When Ge₃Si₁₁ (#160) is calculated with r²SCAN+SOC, the hole effective mass (harmonic mean over directions) is 0.195 m₀.
When TiMnRhGe (#216) is calculated with r2SCAN, the hole effective mass (harmonic mean over directions) is 0.322 m₀.
We ran MN15-L on CsLiCdSe₂ (#119) and found that its hole effective mass (harmonic mean over directions) is 0.764 m₀.
When W₂O₂I₅Br₃ (#1) is calculated with r2SCAN (remark: doubtful), the hole effective mass (harmonic mean over directions) is 0.789 m₀.
We ran rMGGAC on NaSrSb (#216) (remark: doubtful) and found that its hole effective mass (harmonic mean over directions) is 3.286 m₀.
We ran r2SCAN on Sc₂AlF₉ (#164) (remark: doubtful) and found that its hole effective mass (harmonic mean over directions) is 3.165 m₀.
When Sc₅YN₆ (#10) is calculated with rMS-RPBEl (remark: doubtful: the gap is so narrow that the bands may be inverted), the hole effective mass (harmonic mean over directions) is 0.348 m₀.
We ran WC on NaRhS2 (P-3m1) and found that its hole effective mass (harmonic mean over directions) is 1.308 m₀.
When MgZn₅SSe₅ (#8) is calculated with r2SCAN, the hole effective mass (harmonic mean over directions) is 0.454 m₀.
When ScGaAl₃As₅ (#44) is calculated with LDA, the hole effective mass (harmonic mean over directions) is 0.452 m₀.
We ran TM on Cs2AcLaSe4 (P2/m) and found that its hole effective mass (harmonic mean over directions) is 0.644 m₀.
We ran PBEsol on CsRbPb2Cl6 (Pmn21) and found that its hole effective mass (harmonic mean over directions) is 1.703 m₀, its G_VRH is 7.96 GPa, its E_VRH is 20.68 GPa, its ν_VRH is 0.299 and its aggregate compressional wave velocity V_P is 2.494 km/s.
We ran rev-vdW-DF2 on Na₃H₂At (#139) and found that its hole effective mass (harmonic mean over directions) is 1.210 m₀.
We ran r²SCAN-L on Ba3Lu2O6 (I4/mmm) and found that its hole effective mass (harmonic mean over directions) is 1.547 m₀.
When LaSeCl (#216) is calculated with PBEsol+SOC (remark: doubtful), the hole effective mass (harmonic mean over directions) is 0.867 m₀.
When HfZrS₃Se (#8) is calculated with LDA, the hole effective mass (harmonic mean over directions) is 0.413 m₀.
When SrLuAgSe₃ (#63) is calculated with PBEsol, the hole effective mass (harmonic mean over directions) is 0.343 m₀, the G_VRH is 21.42 GPa, the E_VRH is 56.53 GPa, the ν_VRH is 0.320 and the aggregate compressional wave velocity V_P is 3.398 km/s.
When HgI₂Br (#1) is calculated with rVV10 (remark: doubtful), the hole effective mass (harmonic mean over directions) is 1.130 m₀.
When InAlTe₂ (#140) is calculated with AK13 (remark: doubtful: the gap is so narrow that the bands may be inverted), the hole effective mass (harmonic mean over directions) is 0.328 m₀.
We ran vdW-DF3-opt1 on H₅NBr₂ (#44) (remark: doubtful) and found that its hole effective mass (harmonic mean over directions) is 1.649 m₀.
When KVI₃ (#194) is calculated with r2SCAN (remark: not the ground state; doubtful), the hole effective mass (harmonic mean over directions) is 4.165 m₀.
When Rb₂NaIrCl₆ (#225) is calculated with LDA, the hole effective mass (harmonic mean over directions) is 2.185 m₀.
When Sr₄ZnCuO₆ (#12) is calculated with AM05 (remark: doubtful), the hole effective mass (harmonic mean over directions) is 2.203 m₀.
When MgBeC₄ (#65) is calculated with SCAN, the hole effective mass (harmonic mean over directions) is 1.502 m₀.